non-crystalline SiO₂ with 4.1 surface OH groups per square nanometer, reaction O-H* + Hf(NMe2)4 → O-Hf(NMe2)3* + HNMe2 (Hf(NMe2)4 = tetrakis(dimethylamido)hafnium) at a full inhibitor layer of benzotriazole (bound by benzotriazole + OH* → C6H4N3* + H2O; 2.1 per nm²), 1.45 nm² cell, gas at 10 Pa
functional: transition-state theory on optB88-vdW//r2SCAN+rVV10
remark: not checked against measurements; one patch of a glass that a learned potential made; the slab has a lower form; with estimated vibrations
log10 of net reaction events per site per second at 150 °C, disregarding competing reactions: 1.4
log10 of net reaction events per site per second at 250 °C, disregarding competing reactions: 0.2
log10 of net reaction events per site per second at 350 °C, disregarding competing reactions: -0.5

4H-SiC(0001) surface with each outermost Si atom capped by a single H, reaction Si-H* + HfCl4 → Si-HfCl3* + HCl, 0.98 nm² cell, gas at 10 Pa
functional: transition-state theory on HSE06-D3(BJ)//r2SCAN+rVV10
remark: r2SCAN+rVV10 missed its lab check on sticking probabilities; on the hexagonally stacked one of this polytype's two terraces; with estimated vibrations
log10 of net reaction events per site per second at 150 °C, disregarding competing reactions: -25.9
log10 of net reaction events per site per second at 250 °C, disregarding competing reactions: -21.1
log10 of net reaction events per site per second at 350 °C, disregarding competing reactions: -17.7
log10 of net reaction events per site per second at 450 °C, disregarding competing reactions: -15.3

non-crystalline HfO₂ with 6.7 surface OH groups per square nanometer, reaction O-[C3H9Si]* + HfCp2Cl2 → O-Hf(C5H5)2Cl* + [C3H9Si]Cl (HfCp2Cl2 = dichlorobis(cyclopentadienyl)hafnium) at a full inhibitor layer of (dimethylamino)trimethylsilane (bound by SiMe3(NMe2) + H* → SiC3H9* + C2H7N; 2.5 per nm²), less one molecule per cell,, 1.19 nm² cell, gas at 10 Pa
functional: transition-state theory on ωB97M-V//r2SCAN+rVV10
remark: not checked against measurements; one patch of a glass that a learned potential made; with estimated vibrations
log10 of net reaction events per site per second at 150 °C, disregarding competing reactions: -20.2
log10 of net reaction events per site per second at 250 °C, disregarding competing reactions: -16.2
log10 of net reaction events per site per second at 350 °C, disregarding competing reactions: -13.6

clean Cu(111), reaction HCOOH → CHO2* + H* (by C-H scission), 0.88 nm² cell, gas at 10 Pa
functional: transition-state theory on optB88-vdW//r2SCAN+rVV10
remark: r2SCAN+rVV10 missed its lab check on sticking probabilities; assumes that the H is carried off; with estimated vibrations
log10 of net reaction events per site per second at 150 °C, disregarding competing reactions: -7.4
log10 of net reaction events per site per second at 250 °C, disregarding competing reactions: -5.8
log10 of net reaction events per site per second at 350 °C, disregarding competing reactions: -4.6
log10 of net reaction events per site per second at 450 °C, disregarding competing reactions: -3.8

Cu₂O(100) with 5.6 bridging OH per 100 Å² (model for the native oxide on copper), reaction O-H* + RuCpEt(CO)2 → O-Ru(C5H5)(CO)2* + C2H6 (RuCpEt(CO)2 = dicarbonyl(cyclopentadienyl)(ethyl)ruthenium), 1.43 nm² cell, gas at 10 Pa
functional: transition-state theory on optB88-vdW//r2SCAN+rVV10
remark: r2SCAN+rVV10 missed its lab check on sticking probabilities; with estimated vibrations
log10 of net reaction events per site per second at 150 °C, disregarding competing reactions: -11.1
log10 of net reaction events per site per second at 250 °C, disregarding competing reactions: -9.3
log10 of net reaction events per site per second at 350 °C, disregarding competing reactions: -8.1
log10 of net reaction events per site per second at 450 °C, disregarding competing reactions: -7.2

bare Ru(0001), reaction acetone → C3H5O* + H* (by C-H scission), 1.01 nm² cell, gas at 10 Pa
functional: transition-state theory on optB88-vdW//r2SCAN+rVV10
remark: r2SCAN+rVV10 missed its lab check on sticking probabilities; assumes that the H is carried off
log10 of net reaction events per site per second at 150 °C, disregarding competing reactions: 4.5
log10 of net reaction events per site per second at 250 °C, disregarding competing reactions: 4.2
log10 of net reaction events per site per second at 350 °C, disregarding competing reactions: 3.6
log10 of net reaction events per site per second at 450 °C, disregarding competing reactions: 3.0

W native oxide, modeled as a-WO₃ with 4.1 OH/nm², reaction O-H* + Ru(EtCp)2 → O-Ru(EtCp)* + EtCpH (Ru(EtCp)2 = bis(ethylcyclopentadienyl)ruthenium) at a full inhibitor layer of acetic acid (bound by AcOH + OH* → C2H3O2* + H2O; 3.4 per nm²), 1.46 nm² cell, gas at 10 Pa
functional: transition-state theory on r2SCAN+rVV10
remark: not checked against measurements; from a constrained structure, not a true saddle; one patch of a glass that a learned potential made; with estimated vibrations
log10 of net reaction events per site per second at 150 °C, disregarding competing reactions: -27.0
log10 of net reaction events per site per second at 250 °C, disregarding competing reactions: -22.1
log10 of net reaction events per site per second at 350 °C, disregarding competing reactions: -18.7

clean Mo(110), reaction Hf(NMe2)4 → C8H23HfN4* + H* (by C-H scission; Hf(NMe2)4 = tetrakis(dimethylamido)hafnium) at a full inhibitor layer of butanal (bound by butanal → C4H7O* + ½ H2; 5.9 per nm²), 1.54 nm² cell, gas at 10 Pa
functional: transition-state theory on rev-vdW-DF2//r2SCAN+rVV10
remark: not checked against measurements; a higher saddle may lie on the way; a product has no bond to the surface, and might desorb; with estimated vibrations
log10 of net reaction events per site per second at 150 °C, disregarding competing reactions: -38.3
log10 of net reaction events per site per second at 250 °C, disregarding competing reactions: -32.2
log10 of net reaction events per site per second at 350 °C, disregarding competing reactions: -28.0

non-crystalline TiO₂ with 4.1 surface OH groups per square nanometer, reaction Ru(tmm)(CO)3 → Ru(tmm)(CO)2* + CO (Ru(tmm)(CO)3 = tricarbonyl(trimethylenemethane)ruthenium) at a full inhibitor layer of acetylacetone (enol) (bound by Hacac + OH* → C5H7O2* + H2O; 2.0 per nm²), 1.46 nm² cell, gas at 10 Pa
functional: transition-state theory on ωB97M-V//r2SCAN+rVV10
remark: not checked against measurements; an unconfirmed saddle; one patch of a glass that a learned potential made; with estimated vibrations
log10 of net reaction events per site per second at 150 °C, disregarding competing reactions: -14.4
log10 of net reaction events per site per second at 250 °C, disregarding competing reactions: -11.9
log10 of net reaction events per site per second at 350 °C, disregarding competing reactions: -10.1

clean (100) surface of TiN, reaction [C5H4N]* + Ru(tmm)(CO)3 → [C5H4N]Ru(tmm)(CO)2* + CO (Ru(tmm)(CO)3 = tricarbonyl(trimethylenemethane)ruthenium) at a full inhibitor layer of pyridine (bound by pyridine → C5H4N* + ½ H2; 4.5 per nm²), less one molecule per cell,, 1.78 nm² cell, gas at 10 Pa
functional: transition-state theory on r2SCAN+rVV10
remark: not checked against measurements; from a constrained structure, not a true saddle; the final products' energy is unknown; with estimated vibrations
log10 of net reaction events per site per second at 150 °C, disregarding competing reactions: -53.0
log10 of net reaction events per site per second at 250 °C, disregarding competing reactions: -43.3
log10 of net reaction events per site per second at 350 °C, disregarding competing reactions: -36.7

bare W(110), reaction Hf(OtBu)4 → Hf(OtBu)3* + OtBu* (Hf(OtBu)4 = tetrakis(tert-butoxo)hafnium) at a full inhibitor layer of acetic acid (bound by AcOH → C2H3O2* + ½ H2; 7.4 per nm²), 1.48 nm² cell, gas at 10 Pa
functional: transition-state theory on r2SCAN+rVV10
remark: not checked against measurements; a surface atom is drawn up, over an unknown barrier; from a constrained structure, not a true saddle; the final products' energy is unknown; the inhibitors move aside, over an unknown barrier; with estimated vibrations
log10 of net reaction events per site per second at 150 °C, disregarding competing reactions: -98.4
log10 of net reaction events per site per second at 250 °C, disregarding competing reactions: -81.0
log10 of net reaction events per site per second at 350 °C, disregarding competing reactions: -69.1

Si(100)-(2×1) with one Si–OH and one Si–H per dimer and all Si–OH sites along the same edge of the row, reaction Si-H* + Ru(EtCp)2 → Si-Ru(EtCp)* + EtCpH (Ru(EtCp)2 = bis(ethylcyclopentadienyl)ruthenium) at a full inhibitor layer of (dimethylamino)trimethylsilane (bound by SiMe3(NMe2) + H* → SiC3H9* + C2H7N; 3.4 per nm²), 1.18 nm² cell, gas at 10 Pa
functional: transition-state theory on HSE06-D3(BJ)//r2SCAN+rVV10
remark: not checked against measurements; crowded by its periodic images; from a constrained structure, not a true saddle; the final products' energy is unknown; with estimated vibrations
log10 of net reaction events per site per second at 150 °C, disregarding competing reactions: -88.5
log10 of net reaction events per site per second at 250 °C, disregarding competing reactions: -72.3
log10 of net reaction events per site per second at 350 °C, disregarding competing reactions: -61.2

bare cubic TaN(100), distorted, reaction MoO2Cl2 → MoO2Cl* + Cl*, 1.54 nm² cell, gas at 10 Pa
functional: transition-state theory on optB88-vdW//r2SCAN+rVV10
remark: r2SCAN+rVV10 missed its lab check on sticking probabilities; a higher saddle may lie on the way; a structure isn't fully relaxed; its electronic state is in doubt; the ideal slab's distortion is peculiar to this cell; the product can fall back, so it assumes a further step that takes 1 s; the product is barely a minimum; the saddle may be that of another motion
log10 of net reaction events per site per second at 150 °C, disregarding competing reactions: -10.3
log10 of net reaction events per site per second at 250 °C, disregarding competing reactions: -8.2
log10 of net reaction events per site per second at 350 °C, disregarding competing reactions: -6.9
log10 of net reaction events per site per second at 450 °C, disregarding competing reactions: -5.9

a-MoO₃ with 4.1 OH/nm² (Mo native oxide model), reaction O-H* + MoCl5 → O-MoCl4* + HCl at a full inhibitor layer of 3-hexyne (bound by hexyne + H* → C6H11*; 2.7 per nm²), 1.46 nm² cell, gas at 10 Pa
functional: transition-state theory on HSE06-D3(BJ)//r2SCAN+rVV10
remark: not checked against measurements; a higher saddle may lie on the way; from a constrained structure, not a true saddle; one patch of a glass that a learned potential made; the products lie above the transition state; the separated products may be too high; with estimated vibrations
log10 of net reaction events per site per second at 250 °C, disregarding competing reactions: -2.0
log10 of net reaction events per site per second at 400 °C, disregarding competing reactions: -1.7
log10 of net reaction events per site per second at 550 °C, disregarding competing reactions: -1.4

non-crystalline Al₂O₃ with 7.2 surface OH groups per square nanometer, reaction C3H9OSi* + H2 → C3H10OSi + H* at a full inhibitor layer of (diethylamino)trimethylsilane (bound by SiMe3(NEt2) + H* → SiC3H9* + C4H11N; 2.7 per nm²), 1.11 nm² cell, gas at 10 Pa
functional: transition-state theory on rev-vdW-DF2//r2SCAN+rVV10
remark: r2SCAN+rVV10 missed its lab check on layers' densities and losses; one patch of a glass that a learned potential made; the slab has a lower form
log10 of net reaction events per site per second at 150 °C, disregarding competing reactions: -17.9
log10 of net reaction events per site per second at 250 °C, disregarding competing reactions: -13.8
log10 of net reaction events per site per second at 350 °C, disregarding competing reactions: -11.2
log10 of net reaction events per site per second at 450 °C, disregarding competing reactions: -9.3

a-Si₃N₄ slab terminated by NH₂ (4.3 nm⁻²) and NH (4.3 nm⁻²), reaction C4H7O2* + H* → nPrCOOH at a full inhibitor layer of butanoic acid (bound by nPrCOOH + NH2* → C4H7O2* + NH3; 4.3 per nm²), 1.16 nm² cell
functional: transition-state theory on HSE06-D3(BJ)//r2SCAN+rVV10
remark: r2SCAN+rVV10 missed its lab check on layers' densities and losses; a higher saddle may lie on the way; its edge-sharing tetrahedra may be unusually reactive; one patch of a glass that a learned potential made; the loss may only thin the layer; the slab has a lower form; with estimated vibrations
log10 of net reaction events per site per second at 150 °C, disregarding competing reactions: -32.9
log10 of net reaction events per site per second at 250 °C, disregarding competing reactions: -23.2
log10 of net reaction events per site per second at 350 °C, disregarding competing reactions: -16.7
log10 of net reaction events per site per second at 450 °C, disregarding competing reactions: -12.0

non-crystalline InGaZnO₄ with 6.9 surface OH groups per square nanometer, reaction HfCl4 → HfCl3* + Cl*, 1.16 nm² cell, gas at 10 Pa
functional: transition-state theory on r2SCAN+rVV10
remark: this method missed its lab check on sticking probabilities; a lower path may exist; an unconfirmed saddle; includes a rearrangement of the surface; one patch of a glass that a learned potential made; other bonds change too; the adsorbed molecule has a nearly broken bond; the product can fall back, so it assumes a further step that takes 1 s; the slab has a lower form; with estimated vibrations
log10 of net reaction events per site per second at 150 °C, disregarding competing reactions: -4.3
log10 of net reaction events per site per second at 250 °C, disregarding competing reactions: -1.1
log10 of net reaction events per site per second at 350 °C, disregarding competing reactions: 0.1
log10 of net reaction events per site per second at 450 °C, disregarding competing reactions: 0.2